Simulation summary

compound, symmetry, method, enthalpy of formation [eV per atom]
BaCaS2, R-3m, MACE-MPA-0 (machine-learned potential), -2.07